1. amorphous multicomponent oxide with In, Ga and Zn cations in a mole ratio of 10:1:1, In atom (bonded to 5 O; 3.51 Å from the defect) at interstitial H (charge -1; as H on metal; nearest metals In at 2.0 Å, In at 2.0 Å, In at 2.5 Å, In at 3.0 Å and Zn at 3.1 Å): HSE06 on r2SCAN geometries (remark: such values missed their lab check, which had only other elements; a learned potential made the glass; usually not the lowest form at this charge) quadrupole coupling C_Q of ¹¹⁵In 86 MHz